DFT results

CsRbSnCl6 [F-43m]; PW91 (remark: doubtful: it includes the strain energy of another functional's geometry); formation energy referenced to the Fm-3m phases of Rb2SnCl6 and Cs2SnCl6: -4.107 meV/atom